First-principles data

LDA gives a sheet of TlInAl2Br8 [P-1] (2 layers) an ionization potential of 6.43 eV. HSE06@PBE predicts that the (11-20) face of ordered Na₀.₅Li₀.₅Cl [R-3m] (film thickness 5.6 Å) has an ionization potential of 7.19 eV. r2SCAN+D3(BJ) gives an atomically thin sheet of Sn₃Se₂S₄ [P-1] (layer count 1) an ionization potential of 6.79 eV. r²SCAN predicts that the (100) face of ZrO₂ (zirconia) [P4₂/nmc] (film thickness 10.8 Å) has an ionization potential of 6.09 eV. r2SCAN+rVV10 predicts that a sheet of PbZnO2 [P4mm] (3 layers) (remark: doubtful) has an ionization potential of 4.30 eV. LAK gives the (010) surface of RbO [Immm] (11.9 Å film) an ionization potential of 2.77 eV. PBEsol predicts that the (100) face of LiBaGaP₂ [I-4m2] (film thickness 7.9 Å) has an ionization potential of 3.81 eV. WC gives the (11-20) face of thallium indium disulfide-II (film thickness 7.7 Å) an ionization potential of 5.44 eV. HSE06 gives an atomically thin sheet of MoSeTe (remark: doubtful) an ionization potential of 5.88 eV. PBEsol gives the (100) face of InAlO₃ [C2/m] (film thickness 18.9 Å) an ionization potential of 6.68 eV. PBEsol gives the (110) surface of zinc-blende AlP [F-43m] (5.8 Å film) an ionization potential of 5.59 eV. r²SCAN predicts that an atomically thin sheet of MoSTe [R3m] (layer count 1) (remark: doubtful) has an ionization potential of 4.58 eV.